DFT results

## benzene adsorbed on TiN(111), with a full layer of O in the places of the next N, coverage 1.08 per nm², intact
r2SCAN+rVV10 results
remark: an idealized termination
surface distortion energy: 0.01 eV
adsorbate strain energy (distortion/interaction analysis): 0.00 eV
interaction energy of the deformed adsorbate and surface: -0.54 eV
nonlocal dispersion contribution to the adsorption energy: -0.38 eV

## the aqueous cleavage of the Si-N bond of SiF3-NHSiH3 (a cluster model of silicon nitride) by water, 3 further explicit waters, in pure water, associative path
LC-ωPBE-D3(BJ)/SMD//B3LYP-D4 results
remark: this method missed its lab check
Gibbs free energy of the reactant complex relative to the separated reactants at 25 °C: 18.8 kJ mol⁻¹
Gibbs free energy of the first transition state (Si-O bond formation) relative to the separated reactants at 25 °C: 29.0 kJ mol⁻¹
ΔG(INT1, adduct) at 25 °C relative to separated reactants: 1.1 kJ mol⁻¹
free energy of intermediate 2 (an adduct) with respect to the isolated reactants at 25 °C: 10.0 kJ mol⁻¹
Gibbs free energy of TS3 (H transfer) relative to the separated reactants at 25 °C: 7.9 kJ mol⁻¹
Gibbs free energy of the third intermediate (adduct) relative to the separated reactants at 25 °C: -20.5 kJ mol⁻¹

## gaseous TaCl5(NCMe), name: (acetonitrile)pentachlorotantalum
B2GP-PLYP-D3(BJ)//ωB97X-D3(BJ) results
remark: not checked against measurements
vertical ionisation energy (VIE): 10.00 eV
adiabatic IP: 9.36 eV
EA_vert: 1.66 eV
adiabatic electron affinity (AEA): 1.99 eV
VDE (anion): 2.26 eV

## second transition state in the aqueous cleavage of the Ge-O bond of Ge(OH)3-OSiH3 (a cluster model of SiGe's oxide) by HF2⁻, 3 further explicit waters, etchant at 1 mol/L, associative path; at this point: Ge-O breaks and H transfer
B3LYP-D4/C-PCM results
interatomic distance r(Ge-O) for the bond to the departing group: 2.766 Å
imaginary frequency (absolute value): 56 cm-1

## amorphous 1:3:6 indium-gallium-zinc oxide, O atom (neighbours Ga at 1.84 Å (which has 3 O), Ga at 1.87 Å (4 O), Zn at 1.97 Å (5 O); 2.88 Å from the defect) at an O vacancy holding two H (charge 0; as two H on metals; the missing O was bonded to 1 In, 1 Ga and 1 Zn; nearest metals Ga at 2.2 Å, Zn at 2.2 Å, In at 2.3 Å, Zn at 3.3 Å and Zn at 3.5 Å)
r²SCAN results
remark: not checked against measurements; a learned potential made the glass; with the core hole its sign may differ
initial-state oxygen 1s core-electron binding energy minus its mean value in the film without defects: 0.05 eV
defect-induced initial-state shift in the O 1s binding energy of the same atom: -0.41 eV

## CH3C(N)NCH2 adsorbed on Cu(111)
rev-vdW-DF2 results
Bader charge on the adsorbate (net): -0.61 e
adsorption-induced work function shift Δφ for a surface area of 0.9 nm² per adsorbate: -1.29 eV
highest adsorbate normal-mode frequency (harmonic approximation): 3108 cm-1

## gas-phase reaction La(NMe2)3 + NH3 → La(NH2)(NMe2)2 + HNMe2
r2SCAN-D4//PBE0-D3(BJ) results
remark: not checked against measurements; the saddle lies below the separated products; the reactants first form a complex; the barrier from the reactants' complex may be much higher
enthalpy of activation at 298 K (one step, relative to separated reactants): -41.1 kJ mol⁻¹

## a-InGaZnO4 at a low density of 5.24 g/cm³, O atom (bonded to 2 Ga and 1 Zn; 3.98 Å from the defect) at an O vacancy (charge 0; the missing O was bonded to 1 In, 1 Ga and 2 Zn; nearest metals Ga at 1.5 Å, In at 1.9 Å, Zn at 2.4 Å, Zn at 2.5 Å and Zn at 3.6 Å)
HSE06 on r2SCAN geometries results
remark: such values missed their lab check; a learned potential made the glass
¹⁷O QCC (C_Q): 4.82 MHz

## bare Cu(111) vs. a-HfO2 (6.7 OH/nm²), initial uptake of methoxo(methyl)bis(methylcyclopentadienyl)hafnium after the inhibitor bis(dimethylamino)dimethylsilane (100 Pa; a full layer wherever it stays), precursor at 10 Pa
transition-state theory on optB88-vdW//r2SCAN+rVV10 (no better than guessing on published processes) results
remark: r2SCAN+rVV10 missed its lab check on sticking probabilities; first steps on ideal surfaces, not a film's selectivity; one patch of a glass that a learned potential made; the limits are for a further step that takes 1 s or no time; this approach missed its lab check on selectivity; uptake on Cu(111) may be too high; uptake on HfO2 is rough
lower limit of log_10[R_uptake(Cu(111))/R_uptake(HfO2)] at 150 °C: 9.6
lower limit of log_10[R_uptake(Cu(111))/R_uptake(HfO2)] at 250 °C: 7.9
lower limit of log_10[R_uptake(Cu(111))/R_uptake(HfO2)] at 350 °C: 6.7
upper limit of the common logarithm of the uptake rate on Cu(111) divided by that on HfO2, 150 °C: 19.9
upper limit of the common logarithm of the uptake rate on Cu(111) divided by that on HfO2, 250 °C: 16.4
upper limit of the common logarithm of the uptake rate on Cu(111) divided by that on HfO2, 350 °C: 14.0

## wurtzite-type AlN with boron on 8.33% of the cation sites, filling adjoining basal planes sequentially, stress-free, Al44B4N48 cell
PBEsol results
√(C_33^D/ρ): 11.01 km/s

## pristine (111) face of Cu2O, ordered monolayer of the carboxylic acid C7H6O2 (R-COOH → RCOO* + H*, R = phenyl, H* on a surface anion), 3.23 molecules per nm², 1 per cell
rev-vdW-DF2 results
remark: this kind of calculation missed its lab check; such changes were mostly too negative; a non-stoichiometric surface may be more stable; protons moved, so the layer isn't quite the equation's product; includes a rearrangement of the surface
Φ_coated − Φ_uncoated (step in E_vac at zero band bending): -1.81 eV

## SiF2(OSiH3)2 + NH2OH → SiF2(ONH2)(OSiH3) + SiH3(OH) (in water), undissociated molecules at 1 mol/L in pure water, no explicit solvent
LC-ωPBE-D3(BJ)/SMD//B3LYP-D4 results
remark: checked against only a few measurements
ΔG of reaction (25 °C): 27.2 kJ mol⁻¹

## Ru(0001) surface with a 1/4 ML p(2×2) oxygen adlayer in hcp hollow sites, O atom (bonded to H and C; donating an H bond to O) of intact adsorbed EtCOOH, coverage 0.99 per nm²
PBEsol ΔSCF on r2SCAN+rVV10 geometries results
remark: not checked against measurements
core-level O 1s binding-energy shift (relative to O bonded to H and C in gaseous EtCOOH, after adding the adsorbate-free surface's work function): -1.50 eV

## 4H-CSi, Mo_C center, 4H polytype, hexagonal (h) C site, neutral, Mo relaxed off the site, like an interstitial beside a vacancy, 1e20 defects/cm³
r2SCAN + T-matrix and Boltzmann transport results
remark: this method missed its lab check
mean defect-induced phonon scattering rate at 2 THz: 1.2 ns⁻¹
mean defect-induced phonon scattering rate at 3 THz: 8.6 ns⁻¹
mean defect-induced phonon scattering rate at 4 THz: 59 ns⁻¹
mean defect-induced phonon scattering rate at 6 THz: 320 ns⁻¹
mean defect-induced phonon scattering rate at 8 THz: 210 ns⁻¹
mean defect-induced phonon scattering rate at 12 THz: 170 ns⁻¹

## reaction Rh(C2H4)2(Cp)* → Rh(C2H4)(Cp)* + C2H4* on Rh(111)
rev-vdW-DF2 results
remark: this method puts whole depositions too far uphill
energy change of the surface reaction, each species adsorbed on its own: -1.64 eV

## B1-phase Al0.75Sc0.25N with Zn occupying 8.33% and Si occupying 8.33% of cation sites, stress-free, one quasi-random Al28Sc12Si4Zn4N48 cell
r2SCAN+rVV10 results
effective coordination number around Al: 5.8
average bond distance of Al to its bonded neighbors: 2.049 Å
effective coordination number around Sc: 5.8
average bond distance of Sc to its bonded neighbors: 2.157 Å
effective coordination number around Zn: 5.7
average bond distance of Zn to its bonded neighbors: 2.155 Å

## gas-phase reaction WO2I2 → WO2I + I
ωB97M(2)//PBE0-D3(BJ) results
remark: not checked against measurements
298 K enthalpy of reaction: 318.8 kJ mol⁻¹

## gaseous Si(nBu)Cl2, name: butyldichlorosilicon
B2GP-PLYP-D3(BJ)//ωB97X-D3(BJ) results
adiabatic electron affinity (AEA): 2.15 eV

## unsupported (111) nanosheet comprising 5 cationic layers of orthorhombic Pca21-Hf0.5Zr0.5O2, polar axis c, Hf and Zr in alternate planes, with 3 H2O taken up on each face and 1 × (H⁺ taken off on the positive face and H⁺ added on the negative face) per 45 Å² cell
r2SCAN+rVV10 results
remark: not checked against measurements; rough
triplet energy relative to the singlet: 4.8 eV

## hydrolysis of the Si-Si bond in SiH2(OH)-SiF3 (a cluster model of silicon) in aqueous solution, 3 further explicit waters, in pure water, associative path
r2SCAN-D4/SMD//B3LYP-D4 results
remark: this method missed its lab check; in ωB97M-V/SMD it lies below a neighboring minimum, so is no barrier from that side
G_rel of the 2nd TS (H transfer, 25 °C, reference: reactants at infinite separation): 36.9 kJ mol⁻¹
Gibbs energy of the third transition state relative to the separated reactants (Si-Si breaks, 25 °C): 55.0 kJ/mol
G(TS4) − G(separated reactants) at 25 °C (TS4 involving 2 H transfers): 15.3 kJ mol⁻¹

## gaseous AlHEt, name: ethylhydridoaluminium
B2GP-PLYP-D3(BJ)//ωB97X-D3(BJ) results
remark: not checked against measurements
vertical ionisation energy (VIE): 7.26 eV
EA_vert: 0.56 eV
adiabatic electron affinity (AEA): 0.88 eV
VDE (anion): 1.14 eV

## CO/hydroxylated bixbyite In2O3(111), bridging OH density 3.4 nm⁻², coverage 0.56 per nm², intact
r2SCAN+rVV10 results
remark: not checked against measurements; at best metastable, as a reacted form is lower in r2SCAN+rVV10; a bond of the surface opens
adsorption energy (negative if bound): -0.51 eV

## an O vacancy near the interface of amorphous Al2O3 on amorphous InGaZnO4, 1.6 Å into the amorphous InGaZnO4 from interface 2, at a site bonded to 2 In + 2 Zn
HSE06 results
remark: one site in one model
M_tot (spin) for charge state +1: 1 μB
minimum Zn–Zn distance across the vacancy (q = +1): 3.09 Å
maximum on-site spin moment from Hirshfeld partitioning, on Zn, charge state +1: 0.33 μB

## gas-phase reaction Zn(OiPr)2 + H2S → Zn(OiPr)(SH) + iPrOH
transition-state theory on ωB97M-V//PBE0-D3(BJ) results
remark: not checked against measurements; the reactants first form a complex; the barrier from the reactants' complex may be much higher
log10 of the effective first-order rate constant in s⁻¹ for 100 Pa of coreactant at 200 °C: 3.2
log10 of the effective first-order rate constant in s⁻¹ for 100 Pa of coreactant at 300 °C: 3.0
log10 of the effective first-order rate constant in s⁻¹ for 100 Pa of coreactant at 400 °C: 2.9